Computed values

Compound & Symmetry & Functional & Result \\
\hline
tetragonal Ni$_{4}$Hf$_{3}$Sb$_{2}$As$_{2}$ & I$\bar{4}$2m, #121 & r2SCAN meta-GGA & compression modulus 126 GPa \\
HfTiCo2Sb2 & Pm & r2SCAN shifted to the HSE06 gap & refractive index at 589 nm nearly normal to the ab plane 6.23; refractive index at 589 nm for light polarized at 5° to a 6.35; refractive index n$_{b}$ at 589 nm 6.35 \\
orthorhombic Al$_{2}$Ca$_{5}$As$_{6}$ & Pbam, #55 & r2SCAN meta-GGA & average atomic basin volume of calcium from Bader analysis 14.1 Å^3; average atomic basin volume of aluminum from Bader analysis 8.3 Å^3; average atomic basin volume of arsenic from Bader analysis 37.3 Å^3 \\
triclinic C$_{7}$H$_{12}$Cl$_{3}$CuNO & P$\bar{1}$, #2 & r2SCAN+rVV10 & H–Cl nearest-neighbor distance 2.16 angstrom \\
tetragonal RhCeSi$_{3}$ & I4mm, #107 & r2SCAN meta-GGA & width of the hyperbolic region 0.00 eV; interband ε$_{2}$ averaged over 800–2500 nm 37 \\
kyawthuite (BiSbO$_{4}$) & - & r2SCAN + SOC & bandgap (r2SCAN, SOC included) 3.17 eV \\
monoclinic Pb$_{2}$K$_{2}$Se$_{2}$S & C2/m, #12 & r2SCAN+rVV10 & E$_{hull}$ 113 meV/atom; cohesive energy E$_{c}$ 3.24 eV atom⁻¹; density ρ 4.93 g/cm³; E$_{form}$ (SOC) -0.828 eV atom⁻¹ \\
trigonal V$_{2}$RuBaO$_{8}$ & P$\bar{3}$, #147 & r2SCAN meta-GGA & absolute value of the nuclear quadrupole coupling constant of ruthenium 169 MHz; highest zero-field quadrupole resonance frequency of the Ru nuclei 50.4 MHz; vanadium electric field gradient (V$_{zz}$) 1.28 ×10²¹ V/m²; EFG asymmetry parameter η at the V site 0.41; absolute value of the nuclear quadrupole coupling constant of vanadium 1.61 MHz; highest zero-field quadrupole resonance frequency of the V nuclei 0.339 MHz \\
LaHfZn2 & P4/mmm & r2SCAN meta-GGA & total DOS at the Fermi energy calculated with SOC 0.70 per eV per atom; atomization energy per atom with SOC 3.43 eV atom⁻¹ \\
BeP2O6 & C2221 & r2SCAN meta-GGA & calculated direct-gap volume deformation potential a$_{V}$ -3.93 eV; B 72.1 GPa \\
tetragonal MoWGe$_{4}$ & P4/mmm, #123 & r2SCAN meta-GGA & electronic density of states at the Fermi level N(E$_{F}$) 0.17 per eV per atom \\
orthorhombic Rh$_{2}$V$_{3}$Nb$_{3}$ & Pmm2, #25 & r2SCAN meta-GGA & average atomic basin volume of niobium from Bader analysis 14.9 Å^3; average atomic basin volume of vanadium from Bader analysis 11.9 Å^3; average atomic basin volume of rhodium from Bader analysis 21.1 Å^3 \\
trigonal V$_{2}$TbK$_{2}$RbO$_{8}$ & P$\bar{3}$m1, #164 & r2SCAN meta-GGA & electron eff. mass (ab plane) 1.3 m₀; conduction-band effective mass along c 3.5 m₀ \\
hexagonal Be$_{5}$Hf & P6/mmm, #191 & r2SCAN meta-GGA & reflectance at 450 nm 46 %; reflectance at 550 nm 50 %; reflectance at 633 nm 51 %; reflectance at 650 nm 51 % \\
monoclinic YP$_{7}$ & P2$_{1}$/c, #14 & r2SCAN meta-GGA & G 43.1 GPa; Young's modulus 105 GPa; Poisson's ratio ν 0.22; density ρ 3.30 g/cm³; B 63.0 GPa; universal elastic anisotropy index 0.24 \\
tetragonal PtRhTaTi & I$\bar{4}$m2, #119 & r2SCAN meta-GGA & Im ε$_{inter}$ at ħω = 3 eV 20; Im ε$_{inter}$ at ħω = 5 eV 11 \\
orthorhombic SnVSb & Fddd, #70 & r2SCAN meta-GGA & 5s-projected electron count per Sb site in the occupied bands 1.7; centroid of the occupied Sb 5s PDOS (E$_{F}$ = 0) -9.68 eV; 5p-projected electron count per Sb site in the occupied bands 3.3; centroid of the occupied Sb 5p PDOS (E$_{F}$ = 0) -3.71 eV \\
V2SbO6 & P42nm & HSE06 hybrid DFT & calculated band gap E$_{g}$ 1.60 eV \\
hexagonal AlNb$_{2}$TiB$_{8}$ & P6/mmm, #191 & r2SCAN meta-GGA & CIE L* 77; a* 4; CIELAB b* 3; metric chroma C*$_{ab}$ 5 \\
FeRhIr4 & Pmmm & r2SCAN meta-GGA & G 170 GPa; Young's modulus 433 GPa; Poisson's ratio ν 0.27; density ρ 18.6 g/cm³; B 315 GPa; universal elastic anisotropy index 0.41 \\
monoclinic GeAsP & P2$_{1}$, #4 & r2SCAN+rVV10 & m$_{h}$* (DOS) 0.94 m₀; VB effective density of states at 300 K 2.3e+19 cm⁻³; energy separation ΔE to the next valence band 0.50 eV \\
tetragonal Ga$_{2}$Pd$_{4}$Sr & P4$_{2}$/mnm, #136 & r2SCAN meta-GGA & electronic density of states at the Fermi level N(E$_{F}$) 0.43 per eV per atom \\
monoclinic MnCr$_{3}$Zr$_{2}$ & C2/m, #12 & r2SCAN meta-GGA & zirconium electric field gradient (V$_{zz}$) 1.55 ×10²¹ V/m²; EFG asymmetry parameter η at the Zr site 0.10; absolute value of the nuclear quadrupole coupling constant of zirconium 6.61 MHz; highest zero-field quadrupole resonance frequency of the Zr nuclei 1.98 MHz; manganese electric field gradient (V$_{zz}$) -2.97 ×10²¹ V/m²; EFG asymmetry parameter η at the Mn site 0.60 \\
SrCaPt4 & F-43m & r2SCAN meta-GGA & calculated band gap E$_{g}$ 0.00 eV \\
monoclinic AuIrSb$_{4}$ & P2$_{1}$/c, #14 & r2SCAN meta-GGA & interband ε$_{2}$ averaged over 800–2500 nm 25 \\
cubic AlCrTa$_{6}$ & Pm$\bar{3}$, #200 & r2SCAN meta-GGA & closest Ta–Ta contact distance 2.55 angstrom; Ta–Cr nearest-neighbor distance 2.88 angstrom; Ta–Al nearest-neighbor distance 2.89 angstrom \\
LaIr3Zn2 & P6/mmm & r2SCAN meta-GGA & stiffness matrix element C$_{11}$ 269 GPa; stiffness matrix element C$_{12}$ 142 GPa; stiffness matrix element C$_{13}$ 116 GPa; stiffness matrix element C$_{33}$ 315 GPa; stiffness matrix element C$_{44}$ 71.2 GPa \\
La3Ga2Al & P4/mmm & r2SCAN meta-GGA & Im ε$_{inter}$ at ħω = 0.5 eV 6.6; Im ε$_{inter}$ at ħω = 0.75 eV 24; Im ε$_{inter}$ at ħω = 1 eV 44; Im ε$_{inter}$ at ħω = 1.25 eV 55; Im ε$_{inter}$ at ħω = 1.5 eV 44; Im ε$_{inter}$ at ħω = 2 eV 22 \\
tetragonal Cu$_{3}$Sr$_{2}$O$_{4}$I$_{2}$ & I4/mmm, #139 & r2SCAN + SOC & magnetization due to electron spin 0.05 T \\
tetragonal ZnFeY$_{2}$C & P4/mmm, #123 & r2SCAN meta-GGA & volume per atom 18.4 Å³ per atom \\
rhombohedral CeBaP$_{2}$ & R$\bar{3}$m, #166 & r2SCAN+rVV10 & average atomic basin volume of barium from Bader analysis 27.9 Å^3; average atomic basin volume of cerium from Bader analysis 20.4 Å^3; average atomic basin volume of phosphorus from Bader analysis 33.3 Å^3 \\
rhombohedral TlRbI$_{2}$ & R$\bar{3}$m, #166 & r2SCAN+rVV10 & effective mass of electrons 0.45 m₀ \\